Relaxed structures from a DFT study of C on As's site at the As core of the Frank partial of vacancy type in GaAs (F-43m)

They can include metastable forms and reference structures, such as a clean host or a free molecule. Learned potentials proposed many of the starting structures, and made any amorphous part.

The defect in the dipole's cell (As307CGa308, charge -1), relaxed in r2SCAN:
616
Lattice="21.3215 -21.2769 -1.8854 20.0624 21.2769 1.9412 0 0 16.0337" pbc="T T T"
As 23.975 -11.878 0.048
Ga 26.298 -11.05 0.029
As 26.297 -8.59 0.032
Ga 28.549 -7.631 0.009
As 33.072 -7.465 0.038
Ga 7.862 -6.629 0.044
As 28.519 -5.219 0.023
Ga 24.012 -4.546 0.041
As 7.912 -4.162 0.035
Ga 30.559 -3.888 0.035
Ga 10.275 -3.599 -0.036
Ga 3.351 -2.955 0.03
As 24.103 -2.111 0.04
Ga 29.546 -1.705 0.035
Ga 26.367 -1.229 0.023
As 3.494 -0.473 0.041
As 37.708 -0.355 0.048
As 19.102 -18.341 0.09
Ga 21.492 -17.58 0.092
As 21.586 -15.117 0.071
Ga 23.948 -14.343 0.057
Ga 16.945 -14.097 0.076
As 17.001 -11.631 0.069
Ga 19.348 -10.946 0.064
Ga 12.428 -10.395 0.077
As 19.38 -8.496 0.062
As 12.445 -7.94 0.089
Ga 21.704 -7.754 0.052
Ga 14.812 -7.374 0.061
Ga 35.272 -6.268 0.054
As 21.71 -5.308 0.053
As 14.843 -4.942 0.066
Ga 17.191 -4.32 0.067
As 35.28 -3.738 0.051
Ga 37.637 -2.852 0.055
As 17.243 -1.902 0.092
Ga 19.558 -1.168 0.069
Ga 12.694 -0.597 0.086
Ga 11.026 4.508 0.591
As 12.616 1.733 0.829
Ga 9.497 7.528 1.793
As 7.369 6.16 1.922
As 14.098 7.588 1.916
As 9.549 9.991 1.898
As 16.299 11.007 1.95
Ga 11.691 11.318 1.922
Ga 27.482 -14.309 2.021
As 27.484 -11.802 2.038
Ga 29.703 -10.645 2.028
As 29.769 -8.177 2.034
Ga 25.156 -7.773 2.039
Ga 31.896 -6.794 2.044
As 25.155 -5.321 2.042
Ga 27.416 -4.396 2.027
As 31.891 -4.28 2.041
As 4.506 -3.831 2.032
Ga 6.895 -3.149 2.039
Ga 34.054 -2.938 2.048
As 27.73 -1.963 2.031
Ga 22.994 -1.249 2.049
As 7.174 -0.642 2.034
As 34.064 -0.306 2.04
Ga 4.813 0.318 2.021
Ga 31.873 0.993 2.03
As 22.988 1.178 2.047
Ga 25.295 1.951 2.034
As 4.957 2.815 2.005
As 32.152 3.478 2.021
Ga 7.375 3.566 1.996
Ga 34.538 4.034 2.023
As 25.295 4.359 2.025
As 18.521 4.527 2.047
Ga 27.641 4.929 2.021
Ga 20.809 5.304 2.028
As 34.65 6.522 2.012
As 27.722 7.363 2.005
As 20.841 7.743 1.994
Ga 30.1 7.869 2.007
Ga 23.154 8.48 1.998
Ga 16.32 8.556 1.965
As 30.123 10.327 1.999
As 23.185 10.924 1.982
Ga 25.524 11.608 1.989
Ga 18.601 11.855 1.965
As 25.561 14.055 1.978
As 18.632 14.315 1.955
Ga 20.972 15.101 1.966
As 21.041 17.562 1.958
As 22.677 -18.407 2.102
Ga 17.935 -17.489 2.093
As 25.128 -15.152 2.062
As 18.062 -15.009 2.08
Ga 20.427 -14.277 2.076
As 20.481 -11.813 2.067
As 13.546 -11.33 2.07
Ga 22.82 -11.048 2.054
Ga 15.898 -10.708 2.073
As 22.844 -8.589 2.053
As 15.921 -8.257 2.075
As 8.958 -7.559 2.054
Ga 18.27 -7.617 2.067
Ga 11.307 -6.949 2.063
As 18.294 -5.18 2.072
As 11.324 -4.466 2.066
Ga 20.609 -4.451 2.06
Ga 13.73 -4.084 2.074
As 20.687 -2.015 2.063
As 13.697 -1.688 2.087
Ga 16.078 -1.059 2.081
Ga 38.949 0.455 2.05
As 16.259 1.328 2.085
Ga 18.521 2.098 2.062
Ga 13.663 5.197 2.226
C 11.626 4.874 2.58
As 12.738 1.567 3.339
As 10.955 6.633 3.508
Ga 11.178 3.446 3.939
Ga 12.885 8.216 3.875
As 12.891 10.666 3.922
As 15.146 14.235 3.943
As 17.5 17.594 3.948
As 19.966 20.876 3.947
Ga 26.285 -11.052 4.04
As 26.288 -8.589 4.045
As 12.447 -7.928 4.043
Ga 28.522 -7.595 4.028
As 33.081 -7.487 4.039
As 28.504 -5.194 4.039
Ga 24.017 -4.549 4.05
Ga 30.557 -3.884 4.043
As 35.28 -3.741 4.048
Ga 3.352 -2.955 4.027
Ga 29.544 -1.702 4.02
Ga 26.37 -1.235 4.046
As 3.498 -0.474 3.999
Ga 1.161 0.397 3.995
As 30.532 0.498 4.039
Ga 35.357 0.516 4.036
As 26.398 1.147 4.047
Ga 15.032 2.127 4.012
As 8.648 2.694 3.99
As 35.614 3.05 4.032
Ga 3.751 3.647 3.993
As 28.732 4.119 4.044
As 21.904 4.454 4.039
Ga 31.12 4.482 4.038
Ga 24.212 5.192 4.045
Ga 17.378 5.348 4.028
As 31.209 6.941 4.017
Ga 33.573 7.486 4.019
As 24.269 7.623 4.002
As 17.434 7.78 3.989
Ga 26.608 8.279 3.988
Ga 19.728 8.584 3.999
As 26.64 10.713 3.987
As 19.745 11.033 3.976
Ga 29.014 11.258 4
Ga 15.121 11.75 3.95
Ga 22.071 11.797 3.983
As 22.119 14.254 3.973
Ga 24.472 14.974 3.983
Ga 17.461 15.123 3.956
Ga 19.868 18.398 3.957
As 19.105 -18.342 4.101
Ga 21.494 -17.584 4.105
As 21.585 -15.12 4.083
Ga 23.947 -14.347 4.069
Ga 16.944 -14.102 4.082
As 23.966 -11.881 4.061
As 17.001 -11.636 4.075
Ga 19.35 -10.948 4.072
Ga 12.435 -10.383 4.059
As 19.382 -8.497 4.069
Ga 21.707 -7.756 4.06
Ga 14.811 -7.357 4.085
Ga 7.858 -6.626 4.059
Ga 35.274 -6.273 4.055
As 21.714 -5.31 4.062
As 14.835 -4.919 4.096
Ga 17.187 -4.314 4.077
As 7.904 -4.154 4.062
Ga 37.636 -2.852 4.062
As 24.105 -2.114 4.055
As 17.241 -1.896 4.068
Ga 19.555 -1.161 4.058
Ga 12.688 -0.71 4.134
As 37.707 -0.354 4.053
Ga 8.282 0.19 4.13
As 19.557 1.268 4.094
Ga 21.856 2.019 4.052
As 15.109 4.52 4.07
Ga 10.27 -3.62 4.171
As 10.35 -1.2 4.812
Ga 28.612 1.827 4.801
Ga 9.655 7.202 5.687
As 9.633 9.802 5.81
Ga 29.743 -10.712 5.932
As 7.38 6.131 5.882
As 13.988 7.511 5.933
Ga 11.685 11.282 5.914
Ga 27.521 -14.324 6.031
As 27.501 -11.818 6.028
As 29.788 -8.221 5.993
Ga 31.896 -6.8 6.032
Ga 27.415 -4.39 6.049
As 31.893 -4.281 6.044
As 4.475 -3.84 6.039
As 27.748 -1.959 6.048
As 34.125 -0.337 6.048
Ga 4.672 0.345 6.023
Ga 31.933 0.872 6.04
Ga 25.221 1.911 6.042
As 4.974 2.821 5.985
As 32.149 3.415 6.031
Ga 7.419 3.594 5.97
Ga 34.523 4.025 6.035
As 25.336 4.341 6.03
Ga 27.665 5.063 6.027
Ga 20.781 5.292 6.038
As 34.648 6.514 6.026
As 27.708 7.46 6.013
As 20.852 7.734 6
Ga 30.103 7.889 6.015
Ga 16.235 8.509 5.979
Ga 23.163 8.481 6.004
As 30.131 10.342 6.007
As 23.187 10.924 5.99
As 16.28 10.974 5.962
Ga 25.53 11.59 5.996
Ga 18.586 11.84 5.975
As 25.562 14.044 5.99
As 18.625 14.304 5.964
Ga 20.967 15.097 5.972
As 21.041 17.559 5.962
As 22.7 -18.405 6.109
Ga 17.935 -17.488 6.102
As 25.153 -15.153 6.066
As 18.062 -15.007 6.089
Ga 20.425 -14.277 6.085
As 20.481 -11.812 6.077
As 13.535 -11.309 6.077
Ga 22.819 -11.046 6.066
Ga 15.897 -10.721 6.079
As 22.844 -8.587 6.064
As 15.923 -8.276 6.076
Ga 25.156 -7.771 6.052
As 8.973 -7.566 6.061
Ga 18.268 -7.622 6.074
Ga 11.357 -7.078 6.075
As 25.156 -5.318 6.055
As 18.29 -5.187 6.077
As 11.408 -4.649 6.08
Ga 20.605 -4.457 6.066
Ga 13.739 -3.981 6.097
Ga 6.843 -3.14 6.054
Ga 34.07 -2.956 6.053
As 20.659 -2.023 6.069
As 13.844 -1.532 6.136
Ga 22.971 -1.26 6.056
Ga 16.197 -1.018 6.089
As 6.939 -0.606 6.058
Ga 38.958 0.453 6.059
As 22.942 1.168 6.053
As 16.043 1.382 6.128
Ga 18.375 2.117 6.08
As 18.475 4.542 6.058
Ga 13.892 5.058 6.095
As 12.062 3.46 6.238
As 10.377 -1.172 7.341
Ga 28.612 1.829 7.275
As 10.726 6.837 7.822
Ga 12.833 8.19 7.93
As 12.876 10.656 7.932
Ga 26.305 -11.055 8.043
As 26.302 -8.594 8.048
Ga 28.557 -7.641 8.02
As 33.071 -7.463 8.048
As 28.524 -5.227 8.037
As 7.913 -4.156 8.043
Ga 30.561 -3.89 8.049
Ga 10.277 -3.601 7.981
Ga 3.355 -2.951 8.044
Ga 29.546 -1.707 8.05
Ga 26.367 -1.23 8.041
Ga 8.325 0.224 7.959
Ga 1.165 0.4 8.032
As 30.531 0.496 8.038
As 26.4 1.151 8.036
As 8.593 2.816 8.031
As 35.615 3.047 8.039
Ga 3.788 3.647 7.993
As 28.73 4.124 8.014
As 21.906 4.453 8.038
Ga 31.119 4.484 8.019
Ga 24.213 5.191 8.015
As 31.208 6.943 8.018
Ga 33.569 7.501 8.023
As 24.266 7.622 8.014
As 17.441 7.779 7.982
Ga 26.606 8.276 8.033
Ga 19.734 8.583 7.993
As 26.637 10.71 8.012
As 19.747 11.032 7.981
Ga 29.009 11.255 8.01
Ga 15.108 11.752 7.956
Ga 22.071 11.795 7.99
As 15.142 14.24 7.951
As 22.112 14.25 7.98
Ga 24.462 14.967 7.986
Ga 17.461 15.126 7.963
As 17.503 17.599 7.955
Ga 19.876 18.403 7.964
As 19.992 20.881 7.956
As 19.109 -18.34 8.106
Ga 21.502 -17.581 8.108
As 21.593 -15.117 8.087
Ga 23.958 -14.345 8.072
Ga 16.946 -14.098 8.092
As 23.98 -11.88 8.064
As 17.001 -11.632 8.086
Ga 19.349 -10.946 8.08
Ga 12.428 -10.394 8.093
As 19.381 -8.496 8.078
As 12.444 -7.939 8.104
Ga 21.705 -7.755 8.069
Ga 14.811 -7.374 8.074
Ga 7.864 -6.626 8.058
Ga 35.273 -6.266 8.067
As 21.711 -5.309 8.07
As 14.842 -4.94 8.075
Ga 24.013 -4.547 8.058
Ga 17.19 -4.318 8.083
As 35.28 -3.737 8.066
Ga 37.637 -2.851 8.072
As 24.103 -2.112 8.057
As 17.241 -1.9 8.106
Ga 19.556 -1.166 8.085
Ga 12.692 -0.572 8.118
As 3.501 -0.468 8.054
As 37.708 -0.354 8.065
Ga 35.358 0.514 8.061
As 19.561 1.264 8.052
Ga 21.858 2.018 8.057
Ga 10.775 4.315 8.124
As 15.102 4.525 8.14
Ga 17.375 5.348 8.085
Ga 14.94 2.125 8.234
As 12.581 1.759 8.909
Ga 9.483 7.553 9.777
As 7.37 6.173 9.948
As 14.091 7.654 9.942
As 9.541 10.013 9.887
Ga 11.69 11.322 9.926
Ga 29.705 -10.653 10.04
Ga 27.421 -4.404 10.042
As 4.505 -3.831 10.048
As 27.732 -1.969 10.046
As 7.173 -0.647 10.039
Ga 4.815 0.319 10.036
Ga 31.873 0.993 10.047
Ga 25.294 1.953 10.05
As 4.976 2.818 10.024
As 32.152 3.477 10.038
Ga 7.391 3.596 10.029
Ga 34.537 4.034 10.04
As 25.289 4.361 10.042
Ga 27.636 4.929 10.038
Ga 20.815 5.304 10.048
As 34.65 6.522 10.029
As 27.721 7.363 10.022
As 20.841 7.744 10.01
Ga 30.1 7.869 10.024
Ga 23.155 8.481 10.014
Ga 16.334 8.58 9.982
As 30.122 10.327 10.015
As 23.186 10.926 9.999
As 16.306 11.024 9.967
Ga 25.525 11.61 10.005
Ga 18.609 11.865 9.981
As 25.562 14.058 9.994
As 18.636 14.322 9.972
Ga 20.976 15.106 9.982
As 21.046 17.566 9.974
As 22.687 -18.406 10.119
Ga 17.937 -17.489 10.108
As 25.132 -15.153 10.084
As 18.064 -15.009 10.095
Ga 20.429 -14.278 10.091
Ga 27.483 -14.309 10.057
As 20.484 -11.813 10.082
As 27.485 -11.804 10.058
As 13.546 -11.33 10.086
Ga 22.824 -11.049 10.071
Ga 15.898 -10.709 10.088
As 22.847 -8.59 10.069
As 15.921 -8.257 10.088
As 29.773 -8.183 10.05
Ga 25.16 -7.775 10.055
As 8.957 -7.558 10.07
Ga 18.27 -7.617 10.083
Ga 11.306 -6.952 10.079
Ga 31.897 -6.795 10.057
As 25.157 -5.322 10.058
As 18.294 -5.18 10.087
As 11.321 -4.469 10.084
Ga 20.609 -4.45 10.076
As 31.892 -4.28 10.057
Ga 13.729 -4.096 10.084
Ga 6.894 -3.157 10.05
Ga 34.055 -2.938 10.064
As 20.687 -2.013 10.079
As 13.702 -1.7 10.094
Ga 22.994 -1.248 10.065
Ga 16.081 -1.066 10.101
As 34.064 -0.306 10.057
Ga 38.952 0.456 10.066
As 22.987 1.18 10.061
As 16.247 1.324 10.108
Ga 18.515 2.099 10.079
As 18.528 4.528 10.069
Ga 13.983 5.261 10.167
As 11.561 4.741 10.559
As 12.728 1.54 11.44
As 10.854 6.884 11.667
Ga 12.905 8.274 11.931
As 12.893 10.709 11.941
Ga 28.528 -7.603 12.049
Ga 3.353 -2.956 12.045
Ga 29.545 -1.704 12.037
As 3.5 -0.474 12.016
Ga 1.163 0.398 12.011
Ga 15.041 2.125 12.048
As 35.615 3.05 12.047
Ga 3.766 3.645 12.018
As 31.208 6.941 12.034
Ga 33.573 7.486 12.035
As 24.268 7.623 12.019
As 17.436 7.781 12.008
Ga 26.607 8.279 12.005
Ga 19.73 8.586 12.017
As 26.64 10.713 12.003
As 19.747 11.035 11.993
Ga 29.013 11.258 12.016
Ga 15.13 11.77 11.97
Ga 22.072 11.798 12
As 15.148 14.249 11.96
As 22.119 14.255 11.989
Ga 24.472 14.974 12
Ga 17.465 15.129 11.973
As 17.503 17.599 11.965
Ga 19.872 18.401 11.973
As 19.969 20.879 11.963
As 19.104 -18.342 12.117
Ga 21.493 -17.585 12.121
As 21.584 -15.12 12.099
Ga 23.945 -14.347 12.09
Ga 16.945 -14.102 12.097
As 23.968 -11.881 12.079
As 17.001 -11.635 12.09
Ga 26.287 -11.049 12.062
Ga 19.35 -10.948 12.087
Ga 12.434 -10.384 12.075
As 26.29 -8.588 12.063
As 19.382 -8.497 12.085
As 12.446 -7.93 12.06
Ga 21.707 -7.756 12.075
As 33.077 -7.476 12.06
Ga 14.812 -7.362 12.099
Ga 7.856 -6.629 12.076
Ga 35.274 -6.268 12.075
As 21.714 -5.31 12.077
As 28.508 -5.2 12.057
As 14.837 -4.925 12.108
Ga 24.017 -4.549 12.065
Ga 17.188 -4.317 12.093
As 7.898 -4.158 12.08
Ga 30.559 -3.887 12.06
As 35.28 -3.738 12.066
Ga 37.637 -2.85 12.079
As 24.105 -2.114 12.07
As 17.244 -1.899 12.087
Ga 19.557 -1.162 12.075
Ga 26.371 -1.236 12.061
As 37.708 -0.352 12.069
As 30.532 0.497 12.056
Ga 35.358 0.516 12.053
As 26.399 1.146 12.062
As 19.559 1.269 12.108
Ga 21.857 2.02 12.067
As 8.553 2.617 12.074
As 28.731 4.118 12.06
As 15.156 4.516 12.134
As 21.898 4.455 12.065
Ga 31.119 4.482 12.054
Ga 24.207 5.192 12.065
Ga 17.419 5.348 12.075
Ga 10.267 -3.632 12.194
Ga 12.7 -0.763 12.151
Ga 8.245 0.119 12.169
Ga 11.012 3.154 12.349
As 10.349 -1.216 12.837
Ga 28.612 1.827 12.816
Ga 9.592 7.266 13.815
As 7.367 6.12 13.928
As 9.616 9.836 13.859
Ga 11.686 11.298 13.945
Ga 29.738 -10.705 13.987
As 29.786 -8.217 14.027
Ga 4.667 0.339 14.047
As 4.968 2.817 14.025
As 32.15 3.415 14.046
As 25.337 4.341 14.047
Ga 27.666 5.063 14.042
As 34.648 6.514 14.042
As 13.994 7.525 13.968
As 27.708 7.46 14.029
As 20.853 7.734 14.018
Ga 30.103 7.889 14.032
Ga 16.242 8.515 14.001
Ga 23.164 8.48 14.022
As 30.13 10.342 14.023
As 23.185 10.922 14.007
As 16.283 10.981 13.98
Ga 25.529 11.588 14.014
Ga 18.589 11.843 13.993
As 25.56 14.041 14.007
As 18.626 14.307 13.981
Ga 20.968 15.097 13.989
As 21.042 17.56 13.979
As 22.686 -18.407 14.129
Ga 17.933 -17.487 14.118
As 25.142 -15.155 14.088
As 18.059 -15.007 14.105
Ga 20.423 -14.276 14.101
Ga 27.506 -14.322 14.064
As 20.479 -11.812 14.093
As 27.496 -11.815 14.053
As 13.535 -11.309 14.093
Ga 22.817 -11.046 14.083
Ga 15.897 -10.721 14.095
As 22.843 -8.586 14.08
As 15.922 -8.275 14.094
Ga 25.155 -7.769 14.068
As 8.97 -7.567 14.079
Ga 18.268 -7.623 14.091
Ga 11.356 -7.083 14.093
Ga 31.895 -6.797 14.059
As 25.155 -5.317 14.071
As 18.29 -5.188 14.094
As 11.408 -4.657 14.1
Ga 20.605 -4.458 14.082
Ga 27.416 -4.389 14.064
As 31.892 -4.279 14.065
Ga 13.743 -4.002 14.114
As 4.467 -3.849 14.058
Ga 6.834 -3.159 14.083
Ga 34.07 -2.955 14.072
As 20.66 -2.024 14.085
As 27.748 -1.958 14.063
Ga 22.973 -1.26 14.072
Ga 16.2 -1.023 14.109
As 6.923 -0.636 14.105
As 34.125 -0.337 14.065
Ga 38.958 0.453 14.075
Ga 31.933 0.872 14.056
As 22.943 1.167 14.067
As 16.059 1.379 14.15
Ga 25.222 1.91 14.056
Ga 18.386 2.117 14.097
Ga 7.419 3.567 14.091
Ga 34.524 4.025 14.05
As 18.47 4.543 14.117
Ga 13.888 5.067 14.138
Ga 20.778 5.292 14.073
As 13.852 -1.56 14.152
As 12.04 3.516 14.526
Ga 28.612 1.829 15.29
As 10.365 -1.174 15.364
As 10.763 6.891 15.88
Ga 8.307 0.253 15.994
Ga 3.767 3.644 16.018
As 28.731 4.125 16.03
Ga 31.12 4.484 16.035
Ga 24.218 5.191 16.034
As 31.208 6.943 16.034
Ga 33.569 7.501 16.04
As 24.267 7.621 16.031
As 17.441 7.776 16
Ga 12.853 8.232 15.974
Ga 19.732 8.579 16.01
As 12.886 10.683 15.956
As 26.636 10.709 16.029
As 19.744 11.028 15.999
Ga 29.008 11.255 16.027
Ga 15.116 11.764 15.977
Ga 22.067 11.791 16.008
As 15.145 14.248 15.97
As 22.108 14.246 15.997
Ga 24.457 14.961 16.004
Ga 17.463 15.129 15.981
As 17.504 17.601 15.972
Ga 19.877 18.404 15.981
As 19.992 20.881 15.972
Ga 1.16 0.397 16.051
As 30.531 0.498 16.055
Ga 35.358 0.514 16.078
As 26.399 1.152 16.052
As 19.568 1.262 16.07
Ga 21.863 2.016 16.073
As 8.669 2.799 16.098
As 35.614 3.047 16.055
As 21.913 4.451 16.061
Ga 17.311 5.348 16.131
Ga 26.606 8.275 16.05
Ga 14.962 2.141 16.241
As 15.017 4.547 16.237
